We ran r2SCAN meta-GGA on the (001) surface of UMoC2 (Pnma) (ending in C over U) and found that its directionally averaged tensile surface stress is -1.0 N/m.

When Tb on Ca's site in CaBi2HfO6 (R3) is calculated with r²SCAN with HSE06 band edges, the free-to-bound emission linewidth at 300 K (hole capture in charge state -1) is 0.55 eV.

We ran r²SCAN with HSE06 band edges on strontium substituting for silver in AgCuIn2S4 (#121) and found that its donor level (0/+) above Ev is 1.07 eV and its donor level (0/+) below Ec is 0.01 eV.

When CuAlGeSe4(110) surface (#82) (terminated by half a plane of AlSe2 over Se, from the bulk band edges) is calculated with HSE06 hybrid DFT, the ionization potential (IP) is 6.76 eV.

When Ba2Cu3O4Cl2 (#139) is calculated with r2SCAN meta-GGA, the heat of formation is -1.78 eV atom⁻¹.

We ran r2SCAN meta-GGA on Hf3Fe2Si3(001) surface (#63) (terminated by Hf over Fe) and found that its work function φ is 3.80 eV.

We ran DD-RSH-CAM on interstitial H in orthorhombic LaInO3 (Pnma) and found that its transition level (-/+) above Ev is 4.71 eV and its transition level (-/+) below Ec is 0.57 eV.

When RuCl2F (#71) is calculated with r²SCAN+rVV10, the net magnetization is 0.25 μB per atom.

When HgCdTe2(112) surface (#115) (terminated by HgCdTe2 over HgCdTe2) is calculated with r²SCAN+rVV10, the directionally averaged tensile surface stress is 0.4 N/m.

We ran r2SCAN meta-GGA on Cu2GaAlSe2S2(110) surface (#5) (terminated by Se over Ga, from the bulk band edges) and found that its electron affinity is 4.03 eV.

When nickel substituting for scandium in ScSbSe3 (#11) (in the growth that favours it most) is calculated with r²SCAN+rVV10 with HSE06 band edges (remark: further charges may be stable), the formation energy at the VBM for charge state -1 is 0.65 eV, the formation energy at the VBM for charge state -2 is 1.61 eV and the formation energy at the VBM for charge state -3 is 2.20 eV.

We ran r2SCAN meta-GGA on Co6Al5Si(010) surface (#65) (terminated by Co2Al2 over Co2AlSi) and found that its directionally averaged tensile surface stress is 2.8 N/m.

We ran HSE06 hybrid DFT on carbon substituting for oxygen in Ba4B2ON4 (#64) and found that its transition level (3+/4+) above Ev is 1.29 eV, its transition level (3+/4+) below Ec is 2.72 eV, its acceptor level (-/0) above Ev is 2.45 eV, its acceptor level (-/0) below Ec is 1.55 eV, its double acceptor level (2-/-) above Ev is 3.27 eV and its double acceptor level (2-/-) below Ec is 0.74 eV.

We ran r2SCAN meta-GGA on LaNiPN(001) surface (#129) (terminated by N over La) and found that its outward relaxation of surface N atoms relative to the slab center is -0.01 Å.

When the (101) surface of La3Nb2N6 (I4/mmm) (ending in NbN over N) is calculated with r2SCAN meta-GGA, the outward relaxation of surface Nb atoms relative to the slab center is -0.14 Å and the outward relaxation of surface N atoms relative to the slab center is 0.09 Å.

We ran r²SCAN with HSE06 band edges on tin on the barium site in perovskite BaSnO3 (remark: further charges may be stable) and found that its transition level (0/2+) above Ev is 1.49 eV and its transition level (0/2+) below Ec is 1.02 eV.